## Si2N2O in Cmc21, Ti on Si's site, charge -1, spin 1/2, about C1 symmetry, nucleus: Si with 1 O at 1.63 Å and 3 N at 1.67 to 1.74 Å, 3.23 Å from the atom with the most spin
r²SCAN on HSE06 geometries results
remark: the isotropic part lacks core polarization
Si-29 contact hyperfine constant: -39.9 MHz
anisotropic HF interaction constant b for ²⁹Si (defined by A∥ = a + 2b): -1.61 MHz

## alpha-quartz SiO2, defect pair of a Mg atom occupying a Si lattice site and a C atom occupying an O lattice site, charge -1, spin 1/2, about C1 symmetry, nucleus: Si with 4 O at 1.60 to 1.63 Å, 2.9 Å from the atom with the most spin
PBEsol on HSE06 geometries results
remark: the isotropic part lacks core polarization
Si-29 contact hyperfine constant: -16.6 MHz
anisotropic HF interaction constant b for ²⁹Si (defined by A∥ = a + 2b): -2.64 MHz

## 4H-SiC in P6_3mc, B interstitial, 4H polytype, charge +2, spin 1/2, about C3v symmetry, nucleus: Si with 4 C at 1.88 to 1.91 Å, 3.93 Å from the atom with the most spin, mean of 3 alike
PBEsol on HSE06 geometries results
remark: the isotropic part lacks core polarization
Si-29 contact hyperfine constant: -8.15 MHz
anisotropic HF interaction constant b for ²⁹Si (defined by A∥ = a + 2b): -0.36 MHz

## Si, defect pair of a H interstitial and a substitutional Au dopant, charge 0, spin 1, about Cs symmetry, nucleus: Si with 1 H at 1.69 Å, 3 Si at 2.33 to 2.35 Å and 1 Au at 2.55 Å, 2.55 Å from the atom with the most spin
HSE06 results
remark: the ground state is unsure; the isotropic part lacks core polarization
Si-29 contact hyperfine constant: -2.89 MHz
anisotropic HF interaction constant b for ²⁹Si (defined by A∥ = a + 2b): -6.18 MHz

## β-Si3N4 in P6_3/m, antisite N on the Si sublattice, charge 0, spin 1/2, about C1 symmetry, nucleus: Si with 4 N at 1.72 to 1.79 Å, 2.76 Å from the atom with the most spin
PBEsol on HSE06 geometries results
remark: the isotropic part lacks core polarization
Si-29 contact hyperfine constant: -6.25 MHz
anisotropic HF interaction constant b for ²⁹Si (defined by A∥ = a + 2b): -1.47 MHz

## zinc-blende Si0.5Ge0.5, C interstitial, an ordered alloy, charge +1, spin 1/2, about C2v symmetry, nucleus: Si with 4 Ge at 2.38 to 2.40 Å, 5.39 Å from the atom with the most spin, mean of 4 alike
PBEsol on HSE06 geometries results
remark: sensitive to the k-mesh; rough, as it's sensitive to the k-mesh; the isotropic part lacks core polarization
Si-29 contact hyperfine constant: -4.49 MHz
anisotropic HF interaction constant b for ²⁹Si (defined by A∥ = a + 2b): -1.19 MHz